Q: What does r²SCAN give for Ag4CdHgBr8 in Amm2?
A: The lowest photon energy hν with α ≥ 10 μm⁻¹ is 3.198 eV, the 589 nm reflectivity is 13.78 %, the n at 589 nm is 2.162, the Im(ñ) at 589 nm is 0.176, the n at 193 nm is 2.185 and the Im(ñ) at 193 nm is 0.561.

Q: What does GGA-PBEsol give for CdHg3STe3 in Amm2 (fixed MgHg3STe3 cell)?
A: The G_VRH is 13.00 GPa, the Young's modulus (Voigt–Reuss–Hill average) is 35.65 GPa, the Poisson's ratio (Voigt–Reuss–Hill average) is 0.371, the longitudinal acoustic velocity (polycrystalline average) is 2.940 km/s, the transverse sound velocity v_t of the polycrystalline aggregate is 1.330 km/s and the Debye temperature (elastic) is 140.8 K.

Task: estimate the GFN1-xTB (tight binding) result for Al4GaAs5 in I-4.
Answer: volume 22.1 Å³ per atom

Task: estimate the r²SCAN result for C40 vanadium disilicide in P6422.
Answer: cell length a 4.534 Å, c-axis length 6.322 Å, density 4.741 g/cm^3, mean NN distance 2.472 Å and shortest interatomic distance involving V 2.490 Å
In the lab, it shows a = 4.562 Å (hexagonal) and a density of 4.7 g/cm³ (hexagonal).

Q: What does rigid-ion Morse (force field) give for LN-type zinc metatitanate?
A: The G_VRH is 105.3 GPa, the Young's modulus (Voigt–Reuss–Hill average) is 269.4 GPa, the elastic stiffness constant C11 is 355.9 GPa, the elastic stiffness constant C12 is 132.4 GPa, the elastic stiffness constant C13 is 122.1 GPa and the elastic stiffness constant C33 is 359.6 GPa.

Q: What does r²SCAN give for LN-type zinc metastannate ((11-20) plane strained biaxially by -0.75%)?
A: The volume is 11.2 Å³ per atom.

Q: What does r2SCAN0 give for C6H14N4O4Te2 in P-1?
A: The calculated bandgap is 3.50 eV.

Task: estimate the TM result for RbBaHgBi in F-43m.
Answer: CBM effective mass 0.18 mₑ

Q: What does rVV10 give for C2H12F6N6Ti in C2/m?
A: The volume is 9.7 Å³ per atom.

Q: What does SevenNet-l3i5 (machine-learned potential) give for ScCrIr6 in P4/mmm?
A: The bulk modulus is 315 GPa.

Task: estimate the PET-OMat-S (machine-learned potential) result for CoRu2Cu in P4/mmm.
Answer: heat of formation 0.27 eV/atom

Q: What does r²SCAN give for Nb4W2PtCu in R-3m?
A: The density is 12.57 g/cm^3, the mean NN distance is 2.742 Å, the cell length a is 4.536 Å, the c-axis length is 22.19 Å and the mean distance d_avg of the 8 nearest atoms from the Pt site is 2.795 Å.